[PBEsol on r2SCAN geometries] metal-insulator-metal stack (amorphous SiO2, TiN(001) electrodes, O excess of 1.7 atoms/nm²), O vacancy (2.0 Å into the amorphous SiO2 from the electrode's outer plane; nearest its centre are Si at 1.3 Å, Si at 1.4 Å and Ti at 2.2 Å) in a stack (remark: atoms' shifts narrowly missed their lab check; one small model of the interface): change in initial-state Si 2p binding energy caused by the defect at one atom 1.3 Å from its centre = -0.19 eV, change in initial-state Si 2p binding energy caused by the defect at one atom 1.4 Å from its centre = -0.23 eV, change in initial-state Ti 2p binding energy caused by the defect at one atom 2.2 Å from its centre = -0.15 eV, change in initial-state O 1s binding energy caused by the defect at one atom 2.3 Å from its centre = 0.01 eV, initial-state O 1s BE shift due to the defect for the atom with the lower of 2 distinct values 2.4 Å from its center = -0.05 eV, defect-induced initial-state O 1s binding-energy shift for one atom 2.4 Å from the defect center (higher-valued of 2 site types at that distance) = 0.12 eV
[LDA] P42/nmc tetragonal Hf0.5Zr0.5O2 containing 9.38% lanthanum and 9.38% phosphorus on the metal sites, stress-free, one quasi-random Hf13Zr13La3P3O64 cell (remark: the same calculation in r2SCAN+rVV10 missed its lab check; the tetragonal cell is distorted, and is tetragonal only on average): orientationally averaged static dielectric constant, clamped cell = 32.2, lowest principal low-frequency permittivity at constant strain, electronic plus ionic = 27.7, intermediate principal component of the static permittivity tensor (clamped) = 29.5, largest principal static εr at constant strain = 39.4
[r²SCAN] zinc-blende CdTe [F-43m], As on Te's site next to P on Te's site, charge +2, C1 symmetry, local vibrational mode: the 3rd highest of 5 found about its light atoms (remark: the defect has a further local mode, which wasn't calculated): proportion of the vibrational mode's kinetic energy localised on the phosphorus of the defect = 0.86, squared amplitude of the normalised mass-weighted eigenvector on a Cd atom 2.59 Å from the defect P, larger of 2 such values = 0.04, fraction of the mode's kinetic energy on a Cd atom 2.59 Å from the defect's P atom (smaller fraction of 2 such atoms) = 0.04, fraction of the mode's kinetic energy on one As atom 2.33 Å from the defect P atom = 0.04, displacement angle θ relative to ⟨110⟩ (defect P) = 15 °
[r2SCAN+rVV10] ZrCp(NMe2)3 adsorbed on W(110), with half a layer of O in threefold hollows (2×1), coverage 0.88 per nm², intact (remark: not checked against measurements; at best metastable, as a reacted form is lower in r2SCAN+rVV10): Ead (negative values indicate attraction to the surface) = -1.96 eV
[HSE06] zinc-blende gallium arsenide, interstitial potassium (K_{i}) diffusion, path: the lowest for long-range travel, charge +1 (remark: the same calculation in r2SCAN missed its lab check): lowest eigenvalue of the saddle-point elastic dipole tensor relative to the orientation-averaged ground state (positive for lattice expansion) = -5.0 eV, second-largest eigenvalue of the migration dipole tensor P_sad − ⟨Pgs⟩, ground state averaged over its orientations, positive sign for dilation = -4.0 eV, maximum eigenvalue of the elastic dipole difference P_saddle − ⟨Pgs⟩, with ⟨ ⟩ the average over orientations (positive = expansive) = 13.1 eV
[r2SCAN+rVV10] clean Si(001)-2×1, with its top layer of Sb, neutral Pb atom on Si's site, 2.36 nm² cell (remark: includes a rearrangement of the surface): ⟨d(Pb–host)⟩, layer 3, under a dimer row = 2.57 Å
[PBEsol] scandium trialuminide [Pm-3m, cubic], randomly placed Ag atoms on Al sites, 2.9 per 100 lattice sites, or 4% of the Al sites: crystal density = 3.32 g/cm^3, volumetric strain with respect to the ideal crystal with an equal number of sites (error bar of at least 0.5 percentage points) = 0.0 %
[r²SCAN] amorphous In-Zn oxide (In:Zn = 2:1), In atom (bonded to 5 O; to 6 O without the defect; 3.85 Å from the defect) at an O vacancy (charge +2; the missing O was bonded to 2 In and 1 Zn; nearest metals In at 2.4 Å, Zn at 2.6 Å, In at 2.8 Å, In at 3.0 Å and In at 3.1 Å) (remark: such values missed their lab check, which had only other elements; a learned potential made the glass): quadrupole coupling constant C_Q of ¹¹⁵In = -229 MHz, quadrupolar asymmetry parameter ηQ = 0.68
[HSE06] magnesium oxide [Fm-3m, cubic], titanium-on-magnesium substitution, charge +1, spin 1/2, about D4h symmetry, nucleus: O with 6 Mg at 2.08 to 2.11 Å, 4.7 Å from the atom with the most spin, mean of 8 alike: ¹⁷O principal hyperfine coupling constant (smallest in magnitude) = -0.25 MHz, ¹⁷O A-tensor eigenvalue of intermediate magnitude = -0.26 MHz, ¹⁷O A-tensor eigenvalue of largest magnitude = -0.76 MHz, core correction A1c to the ¹⁷O Fermi-contact hyperfine coupling = 0.05 MHz
[r2SCAN+rVV10] amorphous TiO2, reaction Ti-O + HCl → Ti-Cl + H-O of one molecule with one Ti-O bond, at one 2.02 Å bond picked as typical, with the attacked Ti bonded to 6 O, and the leaving O to 3 Ti at angles of 101° and 138° to the bond (remark: this method missed its lab check on reaction energies; a learned potential made the glass; other bonds change too; the search is unsure in glasses with a metal; the molecule splits at another bond first; the attacked bond doesn't fully break): reaction free energy ΔG (T = 25 °C, p = 1 bar for each gas) = 1.67 eV, reaction free energy ΔG (T = 400 °C, p = 1 bar for each gas) = 2.28 eV, reaction free energy ΔG (T = 900 °C, p = 1 bar for each gas) = 3.09 eV
[PBEsol] GaN(10-10), with one NH2 on each top Ga and one H on each top N, band of the N-H stretch of weakly hydrogen-bonded NH bonded to three Ga (one mode per cell) at the reacting site after the step N-H* + SiMe3(NMe2) → N-SiMe3* + HNMe2, 1.0 nm² cell (remark: not checked against measurements; another conformer than in r2SCAN+rVV10; the product may have lower forms): IR intensity per cell from the dynamic dipole normal to the surface = 5.6 km/mol
[DD-PBE0 on HSE06 geometries] monoclinic hafnium oxide, iridium interstitial, charge 0, spin 1/2, about C1 symmetry, nucleus: O with 3 Hf at 2.05 to 2.18 Å and 1 Ir at 2.47 Å, 2.47 Å from the atom with the most spin (remark: this charge is never the stable one; the sign means little, as η is near 1): ¹⁷O CQ = 1.30 MHz
[PBEsol ΔSCF on r2SCAN+rVV10 geometries] fluorinated bixbyite In2O3(111), with 3.4 bridging F per nm², surface In atom (bonded to 4 O and F, and to Cl of the adsorbate; 1.2 Å below the adsorbate-free surface's top heavy atom) beside reacted SiMe3Cl (split into C3H9FSi (with F from the slab, with no bond to the surface) and Cl (on In)), coverage 0.56 per nm² (remark: its lab check passed, but had no case like this; other products may be lower): ΔBE(In 3d5/2) vs. the substrate peak = 0.52 eV
[r²SCAN] dinickel silicide [Pnma, orthorhombic], Co2Si-type structure, axes b < a < c, in tension along [001], other stresses relaxed (remark: this method missed its lab check): ideal tensile strength (first maximum of the true stress) = 16.2 GPa, σ_ideal/E = 0.064
[ωB97M-V/SMD//B3LYP-D4] the aqueous cleavage of the W-O bond of WO2(OH)-OWO2OH (a cluster model of WO3) by HF2⁻, 6 further explicit waters, etchant at 1 mol/L, a path on which the metal first binds the new group (remark: this method missed its lab check; includes the metal's uptake of water; the metal may hold too few waters; forms with a further bridge, which can be much lower, were left out): G_rel of the product complex (25 °C, reference: infinitely separated reactants) = -82.0 kJ/mol
[optB88-vdW//rev-vdW-DF2] reaction Mo(CH2CHCHCH2)3* + O* → Mo(CH2CHCHCH2)2* + CH2CHCH(CH2)O* on the Mo(110) surface (remark: this method puts whole depositions too far uphill): energy of reaction with all species adsorbed separately = 1.33 eV
[rev-vdW-DF2] (0001) surface of β-Si3N4 bearing 6.0 NH2 and 6.0 NH per square nanometer, band of the Si-N stretch of NH2 bonded to Si (mixed with the rock of CH3 bonded to Si; one mode per cell) at the reacting site after the step N-H* + SiMe3Cl → N-SiMe3* + HCl, 1.5 nm² cell (remark: such values missed their lab check in r2SCAN+rVV10; the product may have lower forms): harmonic frequency = 834 1/cm
[transition-state theory with Eckart tunneling on ωB97M-V//ωB97X-D3(BJ)] gas-phase reaction SiBr3I + HI → SiBr2I2 + HBr (remark: this method missed its lab check on rates): log10 P_rxn (per collision, T = 100 °C, high-pressure limit) = -28.9, log10 P_rxn (per collision, T = 200 °C, high-pressure limit) = -23.5, log10 P_rxn (per collision, T = 300 °C, high-pressure limit) = -20.0, log10 P_rxn (per collision, T = 400 °C, high-pressure limit) = -17.5
[PW6B95-D3(BJ)//ωB97X-D3(BJ)] prereaction complex for gas-phase formation of WO(PH2)F3 and HF from WOF4 and PH3 by protonolysis, singlet (remark: not checked against measurements): H(298 K) − ΣH(free reactants, 298 K) = -44.1 kJ/mol
[G0W0@ωB97X-D3(BJ)//ωB97X-D3(BJ)] gaseous BrF3, name: bromine trifluoride: negative of the energy of occupied level 1 relative to vacuum, counted from the highest, degenerate levels grouped = 12.3 eV, negative of the energy of occupied level 2 relative to vacuum, counted from the highest, degenerate levels grouped = 14.0 eV, negative of the energy of occupied level 3 relative to vacuum, counted from the highest, degenerate levels grouped = 14.7 eV, negative of the energy of occupied level 4 relative to vacuum, counted from the highest, degenerate levels grouped = 15.2 eV, negative of the energy of occupied level 5 relative to vacuum, counted from the highest, degenerate levels grouped = 15.8 eV, negative of the energy of occupied level 6 relative to vacuum, counted from the highest, degenerate levels grouped = 16.9 eV
[HSE06 on r2SCAN geometries] GaAlAs2 (P-4m2) with Si on 6.25% of the As sites (1.4×10²¹ cm⁻³), ordered alloy, periodic array of neutral dopants, at the undoped r2SCAN lattice, no spin-orbit coupling (remark: this method missed its lab check): theoretical change in the gap between the host-like VBM and CBM on doping = -0.113 eV
[r2SCAN with half a core hole] amorphous indium-zinc oxide (1:5 In:Zn), O atom (neighbours Zn at 1.94 Å (which has 4 O), Zn at 1.95 Å (4 O), Zn at 1.97 Å (3 O), Zn at 2.01 Å (3 O); 2.65 Å from the defect) at an O vacancy (charge 0; the missing O was bonded to 4 Zn; nearest metals Zn at 1.5 Å, Zn at 1.8 Å, Zn at 2.0 Å, Zn at 2.4 Å and Zn at 3.2 Å), 1 eV broadening, energy scale calibrated to ZnO's measured peak (remark: such values missed their lab check; a learned potential made the glass): oxygen K-edge XAS onset (0.25 Mb cross-section threshold) = 531.79 eV, O K-edge XAS centroid (528–548 eV) = 538.61 eV, O K-edge NEXAFS peak energy (sole peak) = 535.7 eV
[HSE06] oxygen vacancy (V_O) close to the interface between amorphous Y2O3 and amorphous SiO2, 0.2 Å into the amorphous SiO2 from interface 1, at a site bonded to 2 Si + 1 Y, Fermi level at the VBM of amorphous Y2O3, against O2 molecules (remark: one site in one model; not converged with the cell's size; not checked against measurements): defect formation energy in charge state +2 = 2.69 eV
[LAK ΔSCF on r2SCAN geometries] amorphous Al2O3 sandwiched between Mo(110) electrodes with 6.2 additional O atoms/nm², Mo atom (bonded to 10 Mo at 2.58 to 3.23 Å and 1 Ti at 3.02 Å; bonded to the added Ti; in the electrode's outer plane) at Ti on Al's site (2.3 Å into the amorphous Al2O3 from the electrode's outer plane) in a stack (remark: atoms' shifts narrowly missed their lab check; one small model of the interface; the stack has a lower, rebuilt form; includes a wider rearrangement of the stack; atoms move off their sites): Mo 3d5/2 BE (vs. EF, calibrated to one measured line) = 227.96 eV, shift in the molybdenum 3d binding energy from its average in the interior of the electrode in the structure without the defect = -0.16 eV
[HSE06] an O vacancy with added 2 H near the interface of amorphous La2O3 on amorphous SiO2, 0.5 Å into the amorphous La2O3 from interface 1 (remark: one site in one model; a metastable level; the passivant doesn't stay bonded at the defect; includes a wider rearrangement of the stack; an unsure charge correction; this method missed its lab check): ε(+4/+3) − E_VBM, a-La2O3 = 3.58 eV, ε(+3/+2) − E_VBM, a-La2O3 = 1.27 eV
[r2SCAN with half a core hole] amorphous oxide with a metal composition of In:Ga:Zn = 1:4:1, O atom (of a hydroxyl; neighbours Ga at 1.97 Å (which has 5 O), Ga at 2.03 Å (5 O); H at 0.976 Å; 0.98 Å from the defect) at interstitial H (charge +1; as a hydroxyl; nearest metals Ga at 2.5 Å, Ga at 2.5 Å, Ga at 2.7 Å, Ga at 2.7 Å and Ga at 2.8 Å) (remark: such values missed their lab check; a learned potential made the glass): O K-edge XANES onset shift (same atom, with defect minus without) = 1.83 eV, O K-edge XAS spectral centroid relative to that of the same atom in the absence of the defect = 1.03 eV
[rev-vdW-DF2] cyclo[C(CH2)CCCHCH(O)]* + * → cyclo[C(CH)CCCHCH(O)]* + H* over Ir(100) (remark: this method missed its lab check): activation energy from the adsorbed reactant = 0.88 eV
[RPBE on r2SCAN+rVV10 geometries] TiN/o-Hf0.5Zr0.5O2/TiN stack in short circuit ((001)-oriented Pca2_1 film, Ti-terminated (111) electrodes), 8 cation planes thick, ordered alloy, rock-salt TiN strained to fit the film, abrupt single-domain model, polarization counted from cubic fluorite, with 1/2 O removed and 1/2 F added for each outermost cation at its top interface, polarized toward the top interface (remark: not checked against measurements): internal electric field along the film normal (positive along the polarization) = -0.6 MV/cm
[r2SCAN+rVV10] rearranged form of fluorinated α-Al2O3(1-102), with terminal F and bridging F, after replacing 2.5 O per nm² by 2 F each, 1.22 nm² cell (remark: a rebuilt layer, which a real surface needn't reach): pre-modification mean Bader charge of surface Al that becomes bonded to 1 added F = 2.60 e, mean QTAIM (Bader) atomic charge of surface Al in the modified surface, 1 added F attached = 2.62 e, bond distance before modification, averaged over the intact back bonds to the F and O neighbors of surface Al that goes on to bind 1 added F = 1.841 Å, avg. length of intact Al–F/Al–O back bonds, after modification, surface Al with 1 added F = 1.880 Å
[r²SCAN] S diffusion along the Σ13 (431)[-111] symmetric tilt grain boundary in fcc Cu (remark: this method missed its lab check; may depend on the cell's width): total activation energy for diffusion along [-111] = 1.28 eV, activation energy in the easiest direction minus the bulk value = -0.19 eV, activation energy in the easiest direction minus the bulk value, plus the segregation energy = -1.28 eV
[HSE06] rhombohedral Sb2Te3 [R-3m], Pt on Sb's site (remark: a lower state may be missing; a charge may not be stable; a further charge may be stable; this method missed its lab check): lowest thermodynamically stable charge state = -1 e
[r2SCAN+rVV10//rev-vdW-DF2] sublimation 1/2 Zr2(hmds)2(NMe2)4Cl2(s) → ZrC10ClH30N3Si2(g), molecular crystal, space group C2/c, 2 formula units per primitive cell (remark: the same calculation in rev-vdW-DF2 missed its lab check on differences between like compounds): static-lattice sublimation energy = 129.5 kJ/mol, Δ_subH at 298 K (approximated by static Δ_subE − 2RT) = 124.5 kJ/mol